Formula & Case & Theory & Bader charge of S (ground state) [e] \\
\hline
low quartz (silicon(IV) oxide) & V_Si-S_O, charge 0, atom: S with 2 O at 1.62 Å and 1 Si at 2.47 Å, part of the defect & DFT-r2SCAN & 1.21 \\
wurtzite gallium mononitride & V_N-S_N, charge 0, atom: S with 4 Ga at 2.26 to 2.40 Å, part of the defect & DFT-r2SCAN & -1.02 \\